Computed values

Crystal  Space group  System  Functional  Distance from the P defect atom to the nearest Si site of the perfect lattice [Å]
rhodium silicide  #62  P on Si's site near Si on Rh's site  r2SCAN  0.05